{"compound": "monoclinic Hf6W3Mo2Re6Zn", "space_group": "C2", "method": "r2SCAN meta-GGA", "mean E_vac for a set of vacancies [eV]": 3.21}
{"compound": "monoclinic Tl4Au3Te4", "space_group": "C2/m", "system": "(20-1) face", "method": "r2SCAN+rVV10", "remark": "perhaps lowered by a distortion", "E_surf [J/m²]": 0.3}
{"compound": "monoclinic OsSbSe", "space_group": "P2_1/c", "system": "(010) face", "method": "r2SCAN+rVV10", "ionization potential (IP) [eV]": 5.0}
{"compound": "orthorhombic perovskite BaTiO3", "method": "HSE06 hybrid DFT", "calculated E_gap [eV]": 3.8, "observed": "BaTiO3 (tetragonal, P4mm): band gap = 3.2 eV"}